Simulation summary

- α-quartz SiO2 (space group P3221), Fe on Si's site, in its lowest form at each charge: HSEsol (remark: the supercell may bias an open shell's anisotropy; not checked against measurements) slope of the formation energy with tensile biaxial strain in the (001) plane (charge -1, Fermi level at the valence band top) -61 meV/%, slope of the formation energy with tensile strain under uniaxial stress along [100] (charge -1, Fermi level at the valence band top, minimum over orientations) -39 meV/%, slope of the formation energy with tensile strain under uniaxial stress along [100] (charge -1, Fermi level at the valence band top, maximum over orientations) -4 meV/%